First-principles data

transition-state theory on HSE06-D3(BJ)//r2SCAN+rVV10 run on amorphous SiO2 with 4.1 OH per nm², reaction O-[C5H13O2Si]* + MoOCl4 → O-MoCl4(O[C5H13O2Si])* at a full inhibitor layer of trimethoxy(propyl)silane (bound by Si(nPr)(OMe)3 + H* → SiC5H13O2* + CH4O; 2.8 per nm²), less one molecule per cell,, 1.45 nm² cell, gas at 10 Pa (remark: not checked against measurements; an unconfirmed saddle; one patch of a glass that a learned potential made; the slab has a lower form; with estimated vibrations) finished: log10 of the rate constant from the adsorbed state in s⁻¹ at 400 °C = -8.6